DFT results

At the LAK on r2SCAN geometries level, an O atom (bonded to 3 In and 1 Ga; 3.30 Å from the defect) at interstitial H (charge -1; as a hydroxyl; nearest metals Ga at 2.4 Å, In at 2.4 Å, Zn at 2.4 Å, In at 2.7 Å and Ga at 3.4 Å) in amorphous InGaZnO4 (cooled at 3 K/ps) (remark: such values missed their lab check; a learned potential made the glass; metals trap two of the electrons, and in HSE06 such forms are almost never as stable as charge +1; includes a lasting rearrangement of the glass) shows a C_Q(¹⁷O) of 3.32 MHz.